First-principles data

crystal & method & remark & result \\
\hline
single Cl adatom on a clean WC(0001) slab terminated by W & r2SCAN+rVV10 & - & d(ad–W), shortest, most stable site 2.49 Å; adatom z coordinate at its ground-state site, with the clean surface's topmost atom at z = 0 1.80 Å; Bader charge at the most stable site -0.63 e; adatom local spin magnetic moment, magnitude, by Hirshfeld analysis at the energetically most favourable site 0.00 μB \\
a single Mn adatom on W(110) under 3% of biaxial tension & r2SCAN+rVV10 & functionals disagree on its spin & shortest interatomic distance to W at the top of the lowest hopping barrier 2.57 Å; transition-state height above the clean surface's topmost atom, for the lowest-barrier hop 2.10 Å; Bader charge at the transition state of the lowest-barrier hop 0.29 e; absolute Hirshfeld spin moment of the adatom at the saddle point of the easiest hop 4.35 μB \\
a single Co adatom on Cu(100) with W in a quarter of its top layer & GGA-PBEsol & a lower site may have been missed; the adatom is metastable, as it's lower once it enters or rearranges the surface; the adatom is partly embedded, or the surface buckles under it; the added element's arrangement is assumed & d(ad–W), shortest, most stable site 2.17 Å; adatom z coordinate at its ground-state site, with the clean surface's topmost atom at z = 0 1.24 Å; Bader charge at the most stable site -0.11 e; adatom local spin magnetic moment, magnitude, by Hirshfeld analysis at the energetically most favourable site 1.04 μB \\